Computed values

| crystal | functional | shortest adsorbate-to-substrate C–Al bond distance [angstrom] | shortest adsorbate-to-substrate O–Al bond distance [angstrom] | max. C-C bond length (adsorbate) [angstrom] | longest C-O bond length in the adsorbate [angstrom] |
|---|---|---|---|---|---|
| adsorbed CH3C(O)CHC(CH2)O on Al-terminated θ-CuAl2(001) | rev-vdW-DF2 | 2.07 | 1.82 | 1.51 | 1.54 |